First-principles data

## LuScNb$_{2}$O$_{8}$ [#119]
r²SCAN results
mean electron mass: 1.07 electron masses

## Si5C3 [R3m], +1% uniaxial strain along [0001]
non-SCC DFTB (tight binding) results
remark: doubtful: it relaxed to a cell whose proportions differ from the given one's by over 8%
volume: 15.0 Å³ per atom